Computed values

TaSi5Mo2Ru4 (I4/mmm, #139) | DFT-HSE06 | volume: 13.3 Å³ per atom
MgAl2Se4 (P-42m, #111) | DFT (LDA) | electron effective mass: 0.23 electron masses